First-principles data

## (010) orthorhombic HfSi2Ti surface (space group #26), 10.3 Å thick
DFT (PBE) results
surface energy γ: 2.34 J m⁻²

## InGaAsSb (space group P3m1), (11-20) surface, 8.6 Å film
PET-OMAD-S+D3(BJ) (machine-learned potential) results
surface energy γ: 0.72 J m⁻²